Simulation summary

Task: estimate the r2SCAN+rVV10 result for SiHMe3 adsorbed on bare bixbyite Y2O3(111) (coverage 0.52 × 10¹⁴ cm⁻², molecular state) (remark: at best metastable, as a reacted form is lower in r2SCAN+rVV10).
Answer: minimum H-Y distance between adsorbate H and surface Y 2.56 Å, largest change in Si-H bond length on adsorption 0.021 Å and largest change in Si-C bond length on adsorption -0.013 Å